crystal	space group	system	functional	total energy per atom referenced to zero strain [meV per atom]	uniaxial stress σ (positive in tension) [GPa]
GaAl2B2Sb5	R3m, no. 160	-1% strain applied along the [0001] axis	DFT-PBEsol	1.005	-1.325